Calculated properties

With r2SCAN, we obtain for Li4HgTeO6 in C2 a bulk modulus K of 87 GPa.